First-principles data

1. ordered Ba0.5Ca0.5NbO3 [Fm-3m], pressurized to 7.5 GPa: SOGGA lowest zone-center optical phonon frequency (negative if imaginary) -120.9 cm^-1